Simulation summary

Crystal; Symmetry; Theory; Result
Ca3MnFe2O8 (calcium manganese iron oxide); P2_1; r²SCAN+U; net spin moment 0.00 μB/atom
Na3Pm2BiSe6; C2/m; r²SCAN+rVV10; mean atomic volume 26.5 A^3/atom